Task: estimate the r2SCAN result for Co3Ge (space group P4/mmm).
Answer: G-modulus 86 GPa and modulus of elasticity 224 GPa

Task: estimate the r²SCAN+rVV10 result for NiAuSn2Bi4 (space group P21/m).
Answer: calculated density 10.01 g/cm3, energy above the lowest-energy combination of other phases 33 meV per atom, cohesive energy of the solid 3.31 eV/atom and DOS(EF) 0.33 per eV per atom

Task: estimate the r2SCAN result for TiMo4Ga2 (space group Pm).
Answer: energy above the lowest-energy combination of other phases 3 meV per atom and DOS(EF) 0.43 per eV per atom

Task: estimate the r2SCAN result for Ga4Fe2Li (space group I4/mmm).
Answer: enthalpy of formation -0.13 eV/atom

Q: What does r2SCAN give for Ti3InN3 (space group Pmmm)?
A: The magnetization M is 0.00 μB/atom.

Q: What does r2SCAN give for Ta3CrN6 (space group P-1)?
A: The maximum local moment m_max is 2.26 μ_B, the saturation magnetization is 0.00 T and the ferromagnetic stabilization energy relative to the lowest competing magnetic order is -171.9 meV per magnetic atom.

Task: estimate the HSE06 with spin-orbit coupling result for Si2BAs (space group I-42d).
Answer: difference between the direct and fundamental band gaps (HSE06+SOC) 0.00 eV and Eg(HSE06) − Eg(HSE06+SOC) 0.05 eV

Q: What does r²SCAN+rVV10 give for Pb2Sr6NF (space group P4/mmm)?
A: The G-modulus is 34 GPa and the modulus of elasticity is 80 GPa.

Q: What does r2SCAN give for alpha-bismuth sesquioxide?
A: The magnetization M is 0.00 μB/atom.

Q: What does AFQMC on cohesion (with the RPA's size correction) give for Al2CuPN4 (space group Pc)?
A: The auxiliary-field QMC cohesive energy E_coh is 5.18 eV/atom and the fraction of the cohesive energy due to electron correlation is 43 %.

Task: estimate the r2SCAN result for SrZn2O7Te2 (space group C2).
Answer: magnetization M 0.00 μB/atom

Q: What does r²SCAN+U give for Gd2Ni2O5 (space group Pnnm)?
A: The V/N is 12.1 A^3/atom.

Q: What does r2SCAN give for the Mn4Ge (3 1 0) surface (space group I4/m)?
A: The surface energy σ is 1.58 J/m2.

Task: estimate the HSE06 result for KrF7Cl (space group P212121).
Answer: theoretical E_gap 5.15 eV

Task: estimate the r2SCAN result for NiCdMg3Ca2S7 (space group R3m).
Answer: bulk modulus B0 77 GPa

Q: What does r²SCAN+U give for Li2FeF4 (space group P4/mmm)?
A: The theoretical E_gap is 3.37 eV.

Task: estimate the r²SCAN+U+rVV10 result for SnNi2O5 (space group C2/c) (remark: the magnetic order is undecided).
Answer: magnetization M 0.25 μB/atom

Task: estimate the r2SCAN result for GaGe3N5 (space group Pm) (spin-paired calculation).
Answer: calculated density 5.47 g/cm3 and cohesive energy of the solid 4.50 eV/atom

Task: estimate the r²SCAN+rVV10 result for the (10-17) surface of K7Ti8Te16 (space group R-3m).
Answer: surface energy σ 0.37 J/m2

Q: What does r²SCAN+rVV10 give for ZnFeAuSe3 (space group Pca21)?
A: The magnetization M is 0.00 μB/atom.

Q: What does r2SCAN give for Mn4VH5 (space group I4/m)?
A: The G-modulus is 65 GPa and the modulus of elasticity is 165 GPa.

Q: What does r²SCAN+rVV10 give for GeSbBr8 (space group P-1)?
A: The enthalpy of formation is -0.58 eV/atom.

Q: What does r2SCAN give for Cu5O4F (space group P-1)?
A: The V/N is 11.2 A^3/atom.

Q: What does r2SCAN give for TiHfYLa2LiO9 (space group P-1)?
A: The enthalpy of formation is -3.57 eV/atom.

Q: What does r²SCAN+U give for Fe3GaO6 (space group C2/m)?
A: The enthalpy of formation is -1.76 eV/atom.

Q: What does r2SCAN give for ReMoC (space group P63mc)?
A: The bulk modulus B0 is 355 GPa.

Task: estimate the r2SCAN result for Cr2AlTe4 (space group P-3m1).
Answer: magnetization M 1.00 μB/atom

Task: estimate the r²SCAN+rVV10 result for P2O5 (phosphoric anhydride) (space group P21).
Answer: calculated density 2.51 g/cm3 and cohesive energy of the solid 5.15 eV/atom
When P2O5 (amorphous) is measured, the density is 2.387 g/cm³. When P4O10 (phase not stated) is measured, the cohesive energy is 1612.8 kcal/mol (crystalline, atomization enthalpy at 298 K, thermochemical enthalpies).

Q: What does r²SCAN+rVV10 give for TlGaSe2 (thallium gallium selenide) (space group I4/mcm)?
A: The magnetization M is 0.00 μB/atom.

Q: What does r2SCAN give for Ta5CN4 (space group P-6m2)?
A: The calculated density is 14.82 g/cm3, the energy above the lowest-energy combination of other phases is 88 meV per atom, the cohesive energy of the solid is 7.79 eV/atom and the DOS(EF) is 0.23 per eV per atom.

Q: What does r2SCAN give for the Pd5Ni2Sb (1 1 6) surface (space group I4/mmm)?
A: The E_vac − EF is 4.63 eV.

Q: What does r2SCAN give for K4Si2OHF11 (space group P212121)?
A: The V/N is 13.8 A^3/atom.